Simulation summary

Task: estimate the rev-vdW-DF2 result for a neutral Se vacancy (V_Se) (site 1 of 4) in Mo3Se8W (Pmm2, orthorhombic) (24-atom cell).
Answer: mean radial displacement of the defect's first coordination shell (positive outward) -0.046 Å and maximum displacement of a host atom from its unrelaxed position 0.054 Å

Task: estimate the PBEsol+D3 result for a neutral Ga-on-P antisite (Ga_P) (next to 4 Al) in Al4GaP5 (Imm2, orthorhombic) (30-atom cell, from the pure elements) (remark: doubtful: it includes the strain energy of another functional's geometry).
Answer: E_form 3.73 eV

Experiment gives NiSi (Pnma) a work function of 4.82 eV.
Task: estimate the DFT-PBE result for the (1 0 0) facet of B31 NiSi (10.2 Å film).
Answer: work function φ 4.65 eV

Q: What does DFT-PBE give for the (0 0 1) facet of As2CoLi2Mn (P-4m2, tetragonal) (12.5 Å film) (remark: doubtful)?
A: The computed VBM–CBM gap is 0.00 eV.

Q: What does DFT-PBEsol give for a (311) film of Au (about 9 Å thick, with Pt for the outermost Au)?
A: The work function φ is 5.50 eV.

Q: What does DFT (LDA) give for a neutral As vacancy (V_As) (next to 2 Al and 2 In) in Al2As2InSb (Imm2, orthorhombic) (30-atom cell) (remark: doubtful)?
A: The cell spin magnetic moment is 0.138 μ_B and the max. atomic spin moment m_s is 0.028 μ_B.

Q: What does DFT-PBE give for CrF6KRb (F-43m, cubic) (remark: doubtful: it includes the strain energy of another functional's geometry)?
A: The E_mix (ref. Rb2CrF6 and K2CrF6, both Fm-3m) is 3.023 meV atom⁻¹.

Q: What does DFT-PBE give for the (1 1 0) facet of AgSn2 (I4/mmm, tetragonal) (4.6 Å film) (remark: doubtful)?
A: The D(E) averaged from about 0.2 eV below to about 0.2 eV above E_F is 0.347 states/eV per atom.

Q: What does PBE+D3(BJ) give for AlBP2 (Imm2, orthorhombic)?
A: The D(E) averaged from about 0.4 eV below to about 0.4 eV above E_F is 0.148 states/eV per atom.

Task: estimate the DFT-PBEsol result for a Zr-for-Sc substitution (Zr_Sc) in AlSb2Sc (R3m, rhombohedral) (1 in 7) (remark: doubtful).
Answer: cell spin magnetic moment 0.238 μ_B and max. atomic spin moment m_s 0.087 μ_B

Task: estimate the DFT-PBE result for the (11-20) facet of As2In3P (P3m1, trigonal) (6.4 Å film).
Answer: CBM depth below vacuum 4.44 eV

Task: estimate the SevenNet-0 (machine-learned potential) result for the (0 0 1) facet of Hf3O8Sn (Immm, orthorhombic) (3.4 Å film).
Answer: specific surface energy 1.76 J/m²

Q: What does SevenNet-l3i5 (machine-learned potential) give for CoFe2Pd (P4/mmm, tetragonal) (remark: doubtful: it relaxed to a cell whose proportions differ from the given one's by over 8%)?
A: The lowest ω_opt(Γ) (< 0 if imaginary) is -182.7 cm^-1.

Task: estimate the optB88-vdW result for a neutral C vacancy (Vac_C) (site 2 of 4) in Al3C4O4V3 (Pm, monoclinic) (28-atom cell).
Answer: spin polarisation of the electronic states near the Fermi level 48.98 %, cell spin magnetic moment 5.783 μ_B and max. atomic spin moment m_s 1.470 μ_B

In experiments on GaN (P63mc), the formation enthalpy is -37.7 kcal/mol (standard heat of formation extracted from N2 equilibrium pressure curve, equilibrium N2 pressure).
Q: What does DFT-PBEsol give for cubic GaN (remark: doubtful: it includes the strain energy of another functional's geometry)?
A: The formation energy from the elements is -0.52 eV/atom.

Q: What does DFT-PBEsol give for Co3Fe2Ni2Pd (Pmmm, orthorhombic)?
A: The D(E) averaged from about 0.4 eV below to about 0.4 eV above E_F is 0.869 states/eV per atom, the spin polarisation of the electronic states near the Fermi level is -43.18 % and the max. atomic spin moment m_s is 2.711 μ_B.

Q: What does DFT-r2SCAN give for a Cd-for-Ca substitution (Cd_Ca) in CaCl3Cs (Cmmm, orthorhombic) (under -1.5% of biaxial strain in the (110) plane (on the ordered crystal's own axes), 1 in 6) (remark: doubtful: it includes the strain energy of another functional's geometry)?
A: The energy of substitution is 4.16 eV.

Q: What does vdW-DF-cx give for the (1 1 0) facet of HfO4Zr (I41/a, tetragonal) (5.4 Å film)?
A: The CBM depth below vacuum is 2.34 eV.

Task: estimate the PET-OMAD-S+D3(BJ) (machine-learned potential) result for SSe5Sn3 (Cm, monoclinic).
Answer: Voigt–Reuss–Hill shear modulus 20.99 GPa, Hill Young's modulus E_H 54.58 GPa and Hill-averaged Poisson ratio 0.300

Q: What does WC give for the (0 1 0) facet of C2HfNb (Pmmn, orthorhombic) (4.6 Å film)?
A: The D(E) averaged from about 0.2 eV below to about 0.2 eV above E_F is 0.410 states/eV per atom.

Task: estimate the DFT-PBE result for the (10-10) facet of Fe2Si (P-3m1, trigonal) (10.2 Å film).
Answer: total magnetic moment per atom 1.03 μ_B/atom

Q: What does DFT-r2SCAN give for the (1 1 0) facet of rock-salt ClLi (3.6 Å film)?
A: The E_vac − E_VBM is 7.38 eV.

Q: What does DFT-r2SCAN give for a Ga-for-Zn substitution (Ga_Zn) (site 2 of 2) in CdO3Zn2 (P21, monoclinic) (1 in 8)?
A: The a is 3.318 Å, the length of lattice vector b is 5.329 Å, the c-axis length is 9.097 Å, the mean distance between the dopant and its 4 nearest neighbours is 1.883 Å and the change in average atomic volume is 0.397 %.

Task: estimate the SCAN result for a neutral Si-on-C antisite (Si_C) in CSi7 (P-4m2, tetragonal) (32-atom cell).
Answer: D(E) averaged from about 0.4 eV below to about 0.4 eV above E_F 0.043 states/eV per atom

Q: What does DFT-r2SCAN give for CN3Zr6 (R3, rhombohedral) (remark: doubtful)?
A: The D(E) averaged from about 0.4 eV below to about 0.4 eV above E_F is 0.520 states/eV per atom.

Task: estimate the DFT-HSE06 result for LaY2LuO6 (P3m1).
Answer: computed largest energy gap near the Fermi level 5.551 eV and computed energy gap between occupied and unoccupied states 5.551 eV

Task: estimate the PBE+D3(BJ) result for BiS3Sb (C2/m, monoclinic).
Answer: computed VBM–CBM gap 0.62 eV

Q: What does DFT-PBEsol give for a neutral Sb-on-As antisite (Sb_As) (site 2 of 2) in As2Ga4PSb (Pmm2, orthorhombic) (32-atom cell, from the pure elements)?
A: The E_form is 0.53 eV.

Q: What does MACE-MPA-0 (machine-learned potential) give for MoO12W3 (P4/mmm, tetragonal)?
A: The atomic volume is 14.4 A^3/atom.

Q: What does PBE+D3(BJ) give for a free-standing 2D crystal of GaInSe2 (P-3m1, trigonal) (1 layer)?
A: The formation energy from the elements is -0.43 eV/atom.

Q: What does DFT-PBEsol give for the (0 0 1) facet of scheelite-type GeHfO4 (7.9 Å film)?
A: The CBM depth below vacuum is 4.04 eV.

Task: estimate the DFT-PBEsol result for a neutral In vacancy (V_In) in zinc-blende AsIn (32-atom cell) (remark: doubtful).
Answer: cell spin magnetic moment 0.337 μ_B and max. atomic spin moment m_s 0.020 μ_B